First-principles data

According to DD-PBE0 on HSE06 geometries, the (N$_{C}$–Vac$_{Si}$) defect complex in 3C-SiC (F-43m) (3C polytype, charge 0, spin 3/2, about C3v symmetry, nucleus: Si with 4 C at 1.88 to 1.89 Å, 4.61 Å from the atom with the most spin, mean of 6 alike) (remark: a state with opposed spins is lower; not HSE06's ground state) has a local spin population from Voronoi analysis of 0.007 electrons.